Computed values

Within PBE0-D3(BJ)//ωB97X-D3(BJ), the gas-phase ion-pair formation e⁻ + iPrCpH → C8H11⁺ (SMILES C[C](C)C1=CC=CC1) + H⁻ + e⁻ (parent molecule: 1-isopropylcyclopentadiene) (remark: not checked against measurements) is found to have a thermodynamic threshold (T = 0 K) of 8.78 eV. Within PBE0-D3(BJ)//ωB97X-D3(BJ), the gas-phase dissociative ionization e⁻ + GaMe(SH) → Ga(SH) + CH3⁺ + 2 e⁻ (remark: not checked against measurements) is found to have a thermodynamic threshold (T = 0 K) of 11.19 eV.